Computed values

* PdNiSn2 (P4mm): vdW-DF2 electronic density of states near the Fermi level (within about 0.4 eV) 0.482 states/eV per atom
* orthorhombic InSbSe3 (Cmc2_1, No. 36): PET-MAD-S 1.6+D3(BJ) (machine-learned potential) E_form -0.48 eV/atom
* (1 0 0) monoclinic CoNi4 surface (C2/m, No. 12), 3.5 Å film: PBEsol mean distance to the closest neighbouring atom 2.361 Å, slab thickness d between the centres of the outermost atoms 2.566 Å, closest atom–atom distance 2.358 Å
* cubic BeZn3S4 (P-43m, No. 215), Cd(Zn) defect, 1 in 12: LDA (remark: doubtful: it includes the strain energy of another functional's geometry) energy of substitution 0.66 eV
* TaPtNiCu (I-4m2), (100) surface, 7.5 Å film: r²SCAN electronic density of states near the Fermi level (within about 0.2 eV) 0.685 states/eV per atom
* trigonal PtNiCu2Al6 (P3m1, No. 156), neutral V(Cu) defect (next to 8 Al and 3 Pt), 30-atom cell: r²SCAN average outward displacement of the defect's nearest neighbors -0.036 Å, maximum host-atom displacement 0.105 Å
* Au5Ag, thin film exposing the (10-10) face, about 9 Å thick ({11-20} on the underlying hexagonal axes), with Ni for the outermost Au: PBEsol (remark: doubtful) magnetic moment 0.22 μB/atom
* rhombohedral YAgOSe (R-3m, No. 166): PBEsol lowest Γ-point phonon frequency excluding acoustic modes (imaginary reported as negative) 76.05 cm⁻¹